Calculated properties

| compound | symmetry | case | theory | remark | formation energy E_f [eV] |
|---|---|---|---|---|---|
| HfSn4S9Se | - | neutral V(S) (site 9 of 9) in a sheet, 30-site supercell, all Δμ = 0 relative to the elemental phases | hybrid DFT (HSE06) | - | 1.79 |
| Sc4BiSe3 | Pmmm | neutral Sc(Bi), 32-site supercell, all Δμ = 0 relative to the elemental phases | DFT-PBEsol | - | 2.81 |
| Sc2ZrNiCu2Al3 | Amm2 | neutral C(i), 36-site supercell, all Δμ = 0 relative to the elemental phases | mBEEF | doubtful: it includes the strain energy of another functional's geometry | 0.21 |
| YSc4AlN6 | Cm | neutral Y-on-Sc antisite (site 2 of 4), 24-atom cell, from the pure elements | SevenNet-0 (machine-learned potential) | - | 0.94 |
| CsNa2SbSe4 | I-42m | neutral Sb(Na), 32-site supercell, all Δμ = 0 relative to the elemental phases | SevenNet-0 (machine-learned potential) | - | 1.52 |
| ScAsSe | I4/mmm | neutral V(Sc), 30-site supercell, all Δμ = 0 relative to the elemental phases | PET-OMat-S (machine-learned potential) | - | 4.80 |
| Co3BSn | Pm-3m | neutral V(Sn), 35-site supercell, all Δμ = 0 relative to the elemental phases | DFT (r2SCAN) | doubtful: the cells may be in different spin or electronic states, so their differences needn't come from the stated change | 1.15 |
| TiSn3S5Se3 | P1 | neutral V(S) (site 2 of 5), 24-site supercell, all Δμ = 0 relative to the elemental phases | r2SCAN+D3(BJ) | - | 1.65 |
| MgHgSe2 | I-42d | neutral V(Mg), 32-site supercell, all Δμ = 0 relative to the elemental phases | MS0 | doubtful: it includes the strain energy of another functional's geometry | 4.95 |
| In6Ga2Se7S | P3m1 | neutral In(i), 48-site supercell, all Δμ = 0 relative to the elemental phases | r2SCAN+rVV10 | - | 1.50 |
| TiCu2Ge | P4/mmm | neutral B(i), 32-site supercell, all Δμ = 0 relative to the elemental phases | hybrid DFT (HSE06) | doubtful: it includes the strain energy of another functional's geometry | 0.86 |
| InAlNSb | P3m1 | neutral Al(In), 36-site supercell, all Δμ = 0 relative to the elemental phases | DFT (r2SCAN) | - | -0.89 |
| KAsS3 | P2_1 | neutral V(K), 30-site supercell, all Δμ = 0 relative to the elemental phases | DFT (LDA) | doubtful: it includes the strain energy of another functional's geometry | 3.67 |
| Pt4S2Se3Te3 | P1 | neutral Te-on-Pt antisite (next to 2 S and 4 Te), 24-atom cell, from the pure elements | rVV10 | - | 1.71 |
| Sc3Ni4P4 | C2/m | neutral P vacancy (6-fold site), 33-atom cell, from the pure elements | hybrid DFT (HSE06) | doubtful: it includes the strain energy of another functional's geometry | 3.66 |
| Ba4PbSn3O12 | Im-3m | neutral Sn vacancy, 40-atom cell, from the pure elements | DFT (r2SCAN) | - | 11.89 |
| Ni4AuIn | F-43m | neutral V(Ni), 24-site supercell, all Δμ = 0 relative to the elemental phases | hybrid DFT (HSE06) | doubtful: it includes the strain energy of another functional's geometry | -4.43 |
| WPd2 | Immm | neutral V(Pd), in the palladium-rich limit, using a cell of 27 atoms | r2SCAN-L | doubtful: it includes the strain energy of another functional's geometry | 2.26 |
| Mg3Y3IrPt2 | P31m | neutral Ir(i), 27-site supercell, all Δμ = 0 relative to the elemental phases | DFT (LDA) | doubtful: it includes the strain energy of another functional's geometry | 1.10 |
| In8N3As5 | Pmm2 | neutral In vacancy (site 5 of 5), 32-atom cell, from the pure elements | r2SCAN+D3(BJ) | - | 3.01 |
| SrCa2Pt8Pd | C2/m | neutral Pt(Ca), 36-site supercell, all Δμ = 0 relative to the elemental phases | DFT-PBEsol | - | 3.41 |
| MgHg3Te4 | Pmn2_1 | neutral V(Te) (site 2 of 3), 32-site supercell, all Δμ = 0 relative to the elemental phases | DFT-PBEsol | - | 1.75 |
| BaBr2 (barium bromide) | P31m | neutral H(i), in the bromine-rich limit, using a cell of 27 atoms | PET-OMat-S (machine-learned potential) | - | 2.06 |
| Ca3Pt6B2Si | C2/m | neutral V(Ca) (20-fold site), 36-site supercell, all Δμ = 0 relative to the elemental phases | DFT (r2SCAN) | - | 2.12 |
| InGa3N2Sb2 | R3m | neutral Sb(In), 32-site supercell, all Δμ = 0 relative to the elemental phases | optPBE-vdW | doubtful: it includes the strain energy of another functional's geometry | 1.30 |
| Hf2AgCu | P4mm | neutral V(Cu), 32-site supercell, all Δμ = 0 relative to the elemental phases | hybrid DFT (HSE06) | doubtful: it includes the strain energy of another functional's geometry | 1.14 |
| La2MoO6 | P2_1/c | neutral V(Mo), 36-site supercell, all Δμ = 0 relative to the elemental phases | DFT-PBEsol | - | 15.26 |
| In2NP | Cm | neutral O(i), 36-site supercell, all Δμ = 0 relative to the elemental phases | MACE-MPA-0 (machine-learned potential) | doubtful | -1.83 |
| Fe2Pt9Zn | P4/mmm | neutral Pt(Zn), 48-site supercell, all Δμ = 0 relative to the elemental phases | SevenNet-0 (machine-learned potential) | - | 1.76 |
| Y2PtPd5 | Pbam | neutral Kr(i), 32-site supercell, all Δμ = 0 relative to the elemental phases | DFT-PBEsol | - | 8.03 |
| TaRuCoGa | F-43m | neutral V(Ru), 32-site supercell, all Δμ = 0 relative to the elemental phases | MACE-MPA-0 (machine-learned potential) | - | 1.31 |
| K2PtCl6-type rubidium hexachlorozirconate | - | neutral Cl(i), 36-site supercell, all Δμ = 0 relative to the elemental phases | r2SCAN+D3(BJ) | doubtful: it includes the strain energy of another functional's geometry | 1.03 |